Ga diffusion along the Σ7 (21-30)[0001] symmetric tilt grain boundary in hcp Ru by RPBE (remark: the same calculation in r2SCAN missed its lab check) -> [4-510] diffusion activation energy, migration plus any defect formation 3.17 eV
gaseous HfBrF3 by ωB97X-D3(BJ) -> permanent electric dipole moment (μ) 0.04 D
single Co adatom on the Cu(111) surface whose outermost layer is one-quarter Mo by r²SCAN+rVV10 (remark: not checked against measurements; functionals disagree on its spin; the added element's arrangement is assumed) -> surface migration energy by the hopping mechanism, easiest direction 0.069 eV, Ea (exchange mechanism, adatom with surface atom) 0.534 eV
amorphous Ga-Zn oxide (Ga:Zn = 2:1), Zn atom (bonded to 3 O; to 4 O without the defect; 2.48 Å from the defect) at an O vacancy with one H 3.0 Å away (charge -1; as H on metal; the missing O was bonded to 2 Ga and 2 Zn; the metals nearest to the vacant site are Ga at 1.1 Å, Ga at 1.7 Å, Zn at 2.5 Å, Ga at 3.2 Å and Zn at 3.4 Å) by HSE06 on r²SCAN geometries (remark: such values missed their lab check; a learned potential made the glass; metals trap two of the electrons; includes a lasting rearrangement of the glass) -> ⁶⁷Zn quadrupole coupling constant (C_Q) 43.2 MHz